Formula  Symmetry  Case  Functional  Remark  Result
ordered ReSe0.5S1.5(211) surface  Imm2  -  r2SCAN+rVV10  may be polar  E_surf 1.20 J m-2
Rb5AlO4  P21/c  temperature: 100  r2SCAN  -  c-axis lattice thermal conductivity at 100 K from the Boltzmann transport equation with r2SCAN 1.11 W/m·K
Rh3InBi2  P63/mcm  -  PBEsol  -  smallest principal value of the phonon-limited resistivity tensor at 300 K with spin-orbit coupling (SOC) 11.30 μΩ cm; ρ_max/ρ_min over crystal directions (SOC included) 16.51; Ziman electron-phonon resistivity at 77 K with SOC 6.60 μΩ cm; phonon-limited (1/ρ)(dρ/dT) at T = 300 K (with SOC) 0.342 % per K; Drude electron collision time at 300 K with spin-orbit effects included 8.8 fs; unscreened plasma energy ħω_p (PBEsol, spin-orbit interaction included) 4.28 eV
HgCdSi2As4  I-4  -  r2SCAN  -  net spin moment 0.00 μB/atom
Al2O  Fmmm  -  HSE06+D3  -  ΔE_f -1.06 eV/atom
KZnGaAl2P4  P3m1  -  PBEsol  -  ΔE_f -0.47 eV/atom
Ge2Si  P43212  -  r2SCAN, on the structure from r2SCANh, of the electrons alone, at long wavelengths  -  n_r2SCAN 4.663; birefringence Δn (r2SCAN) 0.402
Li2Mn2GeAs  P4mm  -  r2SCAN  -  atomic volume 17.0 Å3/atom
Hf2ONCl2  R3m  -  r2SCAN, from the optical spectrum  -  free-carrier plasma energy 2.27 eV
Li2AgSb  F-43m  -  r2SCAN  -  K_0 50 GPa
CuV2O6  Pbcn  -  PBEsol  -  calculated band gap 0.00 eV
Ti4VC5  C2/m  -  r2SCAN  -  ρ_calc 5.10 g cm⁻³; energy relative to competing phases 9 meV/atom; cohesive energy (E_coh) 7.04 eV/atom; density of states at the Fermi energy 0.23 per eV per atom
Bi2GaS4  P-4m2  -  r2SCAN+rVV10  -  ΔE_f -0.39 eV/atom
GaSiPN4(11-20) surface  R-3  -  r2SCAN  -  E_surf 2.05 J m-2
ScV(BO3)2  R-3  -  r2SCAN  -  K_0 190 GPa
MgAs2O6  P-31m  temperature: 300  Boltzmann equation in r2SCAN  -  r2SCAN BTE lattice thermal conductivity at 300 K, averaged over x, y and z 19.61 W/m·K; smallest eigenvalue of the κ_L tensor at 300 K (r2SCAN-BTE) 9.38 W/m·K; lattice thermal conductivity anisotropy ratio κ_max/κ_min at 300 K (BTE, r2SCAN) 2.64; average phonon broadening relative to mode frequency at 300 K from the BTE with the r2SCAN functional 0.89 %; fractional contribution of intermode tunnelling to κ_ph at T = 300 K from the phonon Boltzmann equation in r2SCAN 1.45 %